Simulation summary

Lu3Ni7B2 (P63/mmc) (r2SCAN structure) was studied in PBEsol, where its Fermi velocity averaged over the Fermi surface equals 3.03 ×10⁵ m/s.

orthorhombic AuCa (Cmcm, orthorhombic) (structure optimized with r2SCAN, axes chosen so that b > c > a) was studied in r²SCAN + SOC, where its Fermi velocity averaged over the Fermi surface equals 6.30 ×10⁵ m/s.